Computed values

At the harmonic transition-state theory on rev-vdW-DF2 level, IrCl(CO)₃* + O* -> IrCl(CO)₂* + CO₂* on Ir (111) (remark: this method missed its lab check on barriers; the saddle is only one stage's, and another may be higher; DFT didn't follow the whole path) shows a 200 °C forward rate constant per site at unit coverages, log10(k/s⁻¹) of 0.1, a 300 °C forward rate constant per site at unit coverages, log10(k/s⁻¹) of 2.3, a 400 °C forward rate constant per site at unit coverages, log10(k/s⁻¹) of 3.8 and a log10 of the reverse rate constant in s⁻¹ at 300 °C, per site at unit coverages of 2.2.

At the harmonic transition-state theory on r2SCAN+rVV10//rev-vdW-DF2 level, NH₃* → NH₂* + H* on N/Ti-terminated TiN(100) (remark: the same calculation in rev-vdW-DF2 missed its lab check on barriers) shows a log10(k_f/s⁻¹) at 200 °C of 2.7, a log10(k_f/s⁻¹) at 300 °C of 4.3, a log10(k_f/s⁻¹) at 400 °C of 5.4, a log10 of the reverse rate constant in s⁻¹ at 300 °C, per site at unit coverages of 7.7 and a log10 of the reaction probability per incident gas molecule at 300 °C of -3.4.